According to r²SCAN+rVV10, the reaction Ge-O + HCl → Ge-Cl + H-O of one molecule with one Ge-O bond in amorphous-phase GeO₂ (one scissile bond of 1.75 Å selected for a low-lying transition state, with 4 O around the target Ge and 2 Ge around the leaving O, whose other bond is at 128° to it) (remark: a learned potential made the glass) has a zero-point energy correction to the pre-reaction complex energy (relative to the free gas and the empty glass) of 0.05 eV and a zero-point vibrational energy correction to the reaction energy (isolated molecule and bare glass as reactants) of 0.12 eV. According to HSE06 on r²SCAN geometries, an excess La atom in non-crystalline CaMgSi₂O₆ (charge state +1, E_F at midgap, averaged over the lowest-energy site of each cell) (remark: not checked against measurements; a learned potential made the glass) has a solution energy relative to an isolated La atom of -6.53 eV. According to binary-encounter-Bethe (BEB) theory on G0W0 levels//ωB97X-D3(BJ), gaseous SiCp (name: (cyclopentadienyl)silicon) (remark: not checked against measurements) has an incident electron energy at maximum ionization cross section of 64 eV. According to r²SCAN, an O atom (neighbours Ga at 1.82 Å (which has 4 O), Ga at 1.82 Å (4 O), Zn at 2.39 Å (5 O); 2.96 Å from the defect) at interstitial H (charge -1; as H on metal; nearest metals Ga at 1.5 Å, Ga at 2.5 Å, Ga at 2.8 Å, Ga at 3.0 Å and Ga at 3.1 Å) in amorphous Ga-Zn oxide (Ga:Zn = 2:1) (remark: such values missed their lab check; a learned potential made the glass; usually not the lowest form at this charge) has a C_Q (e²qQ/h) of ¹⁷O of -6.19 MHz and an EFG tensor asymmetry of 0.69. At the DD-PBE0 on HSE06 geometries level, the V_{N}-Ca_{Al} associate in wurtzite AlN (charge -1, spin 1/2, about C1 symmetry, nucleus: N with 4 Al at 1.87 to 1.93 Å, 4.84 Å from the atom with the most spin) shows a ¹⁴N isotropic hyperfine coupling constant of 19.3 MHz, a nitrogen-14 anisotropic hyperfine parameter (A∥ − a)/2 of 1.64 MHz, a C_Q(¹⁴N) of 0.17 MHz and a net unpaired spin inside the atomic Voronoi polyhedron of 0.041 electrons. At the ωB97X-D3(BJ) level, the gas-phase formation of GeH₂I₂ and H₂ from GeH₃I and HI by protonolysis shows an entropy of the singlet transition state relative to the separated reactants at 298 K and 1 bar of -131.3 J/(mol K) and a zero-point vibrational energy contribution to the enthalpy of activation from separated reactants along the singlet path of 3.3 kJ/mol. According to r²SCAN, orthorhombic Pca21 ZrO₂ in which Al atoms clustered next to one another take 12.5% of the metal sites and 3.12% of the O atoms are removed to balance the charge (unstrained Zr₂₈Al₄O₆₂ supercell) (remark: not checked against measurements; uncertain, as one strain is very soft) has a bulk modulus (Voigt–Reuss–Hill average) of 161 GPa and a shear modulus (Voigt–Reuss–Hill average) of 72 GPa. According to PBEsol on HSE06 geometries, the O_{N}-Fe_{Ga} associate in alpha-GaN (charge +1, spin 5/2, about Cs symmetry, nucleus: Ga with 4 N at 1.94 to 1.95 Å, 3.2 Å from the atom with the most spin) has a nuclear quadrupole coupling constant (NQCC) of gallium-69 of -3.94 MHz and a net unpaired spin inside the atomic Voronoi polyhedron of 0.017 electrons. At the HSE06 on r²SCAN+rVV10 geometries level, polar orthorhombic (Pca21) Hf0.5Zr0.5O2 with La on 3.12% of the cation sites and F on 1.56% of the anion sites (stress-free, one quasi-random Zr16Hf15LaO63F cell, uniform polarization reversal through the tetragonal structure) (remark: not checked against measurements) shows a switching barrier E_b of 54.3 meV per formula unit. At the PBEsol ΔSCF on r²SCAN+rVV10 geometries level, a C atom (bonded to H, O and C, and to Co of the surface) of intact adsorbed butanal on clean (0001) surface of cobalt (θ = 1.19 nm⁻²) (remark: not checked against measurements) shows a core-level C 1s binding-energy shift (relative to C bonded to H, O and C in gaseous butanal, after adding the adsorbate-free surface's work function) of -3.59 eV. At the PW6B95-D3(BJ)//ωB97X-D3(BJ) level, gaseous MoBrCl3 (remark: the singlet is spin-contaminated, so the true gap may be twice this) shows a ΔE_ST (singlet minus triplet) of 32.1 kJ/mol. At the PBE0-D3(BJ)//ωB97X-D3(BJ) level, the gas-phase protolysis MoO2(acac)2 + H2O2 → MoO2(acac)(OOH) + Hacac (Hacac: acetylacetone (enol), acac: acetylacetonate) (remark: the same calculation in ωB97M-V missed its lab check on activation energies; the saddle lies below the separated products) shows a Δ‡H at 298 K (singlet PES, referenced to separated reactants) of -6.6 kJ/mol. According to HSE06 on r²SCAN+rVV10 geometries, Hf₀.₅Zr₀.₅O₂:Er (Pca2₁, 6.25% cation-site substitution, 1.56% of O sites vacant for charge balance) (lattice-matched to the polar phase's (111) plane under 0% biaxial strain, own minimum-energy orientation, cation disorder from a single Hf₁₅Zr₁₅Er₂O₆₃ SQS) (remark: not checked against measurements) has a ΔE relative to the polar Pca2_1 film of 0.0 meV per formula unit. At the rev-vdW-DF2 level, SiH₃SiH₂SiH₂_ad on the Si termination of tetragonal WSi₂(112) already bearing W adatoms at an areal density of 18.5 nm⁻² (1.24 nm² surface supercell) (remark: an adsorbate has partly split; an adsorbed state may be short-lived; the layer is metastable) shows a shortest Si–W bond length between adsorbate and surface of 2.48 Å, a shortest H–W bond length between adsorbate and surface of 1.86 Å, a length of the longest Si-H bond within the adsorbed species of 1.77 Å and a longest intra-adsorbate Si-Si bond length of 2.89 Å. According to r²SCAN, an O atom (bonded to 2 Ga and 1 Zn; 3.19 Å from the defect) at an O vacancy (charge 0; the missing O was bonded to 1 Ga and 2 Zn; nearest metals Ga at 1.5 Å, Zn at 1.8 Å, Zn at 2.1 Å, Ga at 2.8 Å and Ga at 3.3 Å) in amorphous Ga-Zn-O with Ga:Zn = 1:1 (remark: not checked against measurements; a learned potential made the glass; with the core hole its sign may differ) has an O 1s XPS binding energy shift (initial-state approximation) referenced to the mean of all O sites in the defect-free film of 0.15 eV and an O 1s binding energy shift in the initial-state approximation, relative to the same atom without the defect of 0.01 eV. At the DD-RSH-CAM level, a Rh_{W} center in WO₃ (space group P2₁/c, No. 14) shows a r_min(Rh–O), charge state q = +2 of 1.78 Å, a Rh off-site displacement, q = +2 of 0.25 Å, a r_min(Rh–O), charge state q = +1 of 1.76 Å, a Rh off-site displacement, q = +1 of 0.25 Å, a r_min(Rh–O), charge state q = 0 of 1.75 Å and a Rh off-site displacement, q = 0 of 0.27 Å. According to LAK on r²SCAN+rVV10 geometries, V-doped 2H-MoTe₂ (P63/mmc) with 2% of Mo sites substituted (2.6×10²⁰ cm⁻³) (bulk layered material, ordered neutral dopants, lattice constants fixed at pristine r2SCAN+rVV10 values, SOC neglected) (remark: not checked against measurements) has a Fermi level penetration into the valence band (rigid bands of the pure host, same hole density) of 0.081 eV and a DOS at the Fermi level in the rigid-band approximation (undoped host, same hole density) of 5.9e+21 per eV per cm³. According to PBEsol ΔSCF on r²SCAN+rVV10 geometries, an N atom (in C11H24HfN3; bonded to 2 C and Hf; N-C 1.45 Å, N-Hf 2.03 Å) of reacted HfCp(NMe2)3 (turned into C11H24HfN3 (with H from the slab, on O)) on β-Si₃N₄(0001) surface with 6.0 OH and 6.0 NH groups per nm² (θ = 0.67 nm⁻²) (remark: not checked against measurements; the surface is metastable, as it has a lower form; other products may be lower) has a N 1s CLS referenced to N bonded to 2 C and Hf in free CpHf(NMe2)3, average of 3 like atoms of 0.01 eV. According to r²SCAN-D4//ωB97X-D3(BJ), the reactant complex of the gas-phase abstraction Rh(acac)(cod) + CH3 → Rh(cyclo[CH2CH2CHCHCH2CHCHCH])(acac) + CH4 (doublet; acac: acetylacetonate, cod: 1,5-cyclooctadiene) (remark: not checked against measurements) has an enthalpy change from the free reactants at 298 K of -44.4 kJ/mol. At the HSE06 on r²SCAN geometries level, an O atom (bonded to 1 In, 1 Ga and 2 Zn; 3.90 Å from the defect) at interstitial H (charge -1; as a hydroxyl; nearest metals Zn at 2.4 Å, In at 2.7 Å, In at 3.1 Å, Ga at 3.1 Å and Ga at 3.2 Å) in a-In–Ga–Zn–O with cation ratio In:Ga:Zn = 4:1:1 (remark: such values missed their lab check; a learned potential made the glass; it may ionize in a larger cell; metals trap two of the electrons, and in HSE06 such forms are almost never as stable as charge +1; includes a lasting rearrangement of the glass) shows a C_Q (e²qQ/h) of ¹⁷O of -3.50 MHz. According to r²SCAN, brittle cleavage along a (0001) sheet of Co solutes occupying Ru lattice sites in Ru (space group P6₃/mmc, No. 194) (Co in the uncleaved crystal, Co areal density 15.79 nm⁻², i.e. 1 per 2D primitive cell, uncharged cell, interlayer spacing 2.13 Å at the cut) has a Co Bader charge of 0.17 e, a shortest cobalt-ruthenium distance of 2.57 Å, a Co site moment, m(Co) of 1.82 Bohr magnetons and a sheet-normal dilatation of -0.27 Å. According to r²SCAN+rVV10//rev-vdW-DF2, the reaction HCOOH* → HCO* + OH* on Mo(321) precovered with 1.2 PhEt per nm² (1.67 nm² cell, PhEt: ethylbenzene) (remark: the same calculation in rev-vdW-DF2 missed its lab check on clean surfaces' barriers) has an activation barrier relative to the adsorbed reactant of 0.31 eV and a reverse barrier referenced to the products adsorbed separately of 2.14 eV. According to LAK on r²SCAN geometries, an O atom (bonded to 4 In; to 3 In and 1 Zn without the defect; 2.28 Å from the defect) at an O vacancy with one H 3.4 Å away (charge -1; as H on metal; the missing O was bonded to 3 In and 1 Zn; the metals nearest to the vacant site are In at 1.7 Å, In at 2.0 Å, In at 2.4 Å, In at 2.5 Å and Zn at 3.7 Å) in amorphous In-Zn-O with In:Zn = 5:1 (remark: such values missed their lab check; a learned potential made the glass; the structure isn't a minimum in HSE06; it may ionize in a larger cell; metals trap two of the electrons, and in HSE06 such forms are almost never as stable as charge +1) has a C_Q (e²qQ/h) of ¹⁷O of -3.65 MHz. According to r²SCAN + T-matrix and Boltzmann transport, a Niᵢ center in c-In₂O₃ (charge state +2, 2 unpaired electrons, free-carrier scattering neglected) (remark: this method missed its lab check on dopants that give free carriers; the defect's scattering is probably a little low; leaves out scattering by the defect's spin or reorientation) has a k_L (300 K, defect conc. 1e17 cm⁻³) of 13.4 W/m-K, a phonon thermal conductivity at 300 K and a defect density of 1 × 10¹⁸ cm⁻³ of 13.4 W/m-K, a phonon thermal conductivity at 300 K and a defect density of 1 × 10¹⁹ cm⁻³ of 13.1 W/m-K, a phononic thermal conductivity at 300 K with 1 × 10²⁰ defects per cubic centimeter of 11.4 W/m-K and a κ_L at 300 K with 1 × 10²¹ defects/cm³ of 7.21 W/m-K.